First-principles data

Formula	Space group	System	Method	Remark	²⁹Si A-tensor principal component of least magnitude [MHz]	²⁹Si A-tensor principal component of second-largest magnitude [MHz]	Largest-magnitude principal component of A(²⁹Si) [MHz]
diamond cubic silicon	Fd-3m, no. 227	Sb–C complex (Sb_Si–C_i), charge 0, spin 1/2, about Cs symmetry, nucleus: Si with 4 Si at 2.33 to 2.36 Å, 3.71 Å from the atom with the most spin, mean of 2 alike	HSE	the isotropic part lacks core polarization	-19.8	-20.7	-29.3
α-quartz silicon dioxide	-	As–F complex (As_Si–F_i), charge +1, spin 1/2, about C1 symmetry, nucleus: Si with 4 O at 1.60 to 1.65 Å, 2.57 Å from the atom with the most spin	HSE	the isotropic part lacks core polarization	12.3	14.4	14.8
β-silicon nitride	-	Si–vacancy complex (Si_N–v_N), charge +1, spin 1/2, on the N site with 3 Si at a mean 1.73 Å and the N site with 3 Si at a mean 1.74 Å, about C1 symmetry, nucleus: Si with 4 N at 1.72 to 1.73 Å, 2.9 Å from the atom with the most spin	HSE	the isotropic part lacks core polarization	-22.6	-22.6	-29.0
4H-silicon carbide	-	Si-site Co (Co_Si), 4H polytype, charge -1, spin 2, on the hexagonal site of Si, about Cs symmetry, nucleus: Si with 4 C at 1.84 to 1.90 Å, 3.08 Å from the atom with the most spin	HSE	the ground state is unsure; the isotropic part lacks core polarization	-1.66	-2.26	-4.01
disilicon dinitride oxide	Cmc21, no. 36	N–vacancy complex (N_O–v_O), charge 0, spin 1/2, about Cs symmetry, nucleus: Si with 1 O at 1.62 Å and 3 N at 1.72 to 1.73 Å, 3.85 Å from the atom with the most spin, mean of 2 alike	HSE	the isotropic part lacks core polarization	0.70	1.59	1.63